Formula	Space group	Case	Theory	Remark	Result
OsAl	Pm-3m	Pd on Os's site, rich limits set by the pure elements or spontaneous vacancies, ignoring other compounds	r2SCAN meta-GGA	not checked against measurements	dissolution energy of Pd from bulk Pd (Os-rich) -1.17 eV; dissolution energy of Pd from bulk Pd (Al-rich) -2.05 eV
hexagonal TaB₂	P6/mmm	interstitial gold atom (Auᵢ)	r2SCAN meta-GGA	not checked against measurements; the ideal crystal is unstable in this method; it pushes an atom of B off its site	solution energy of Au relative to bulk Au 8.91 eV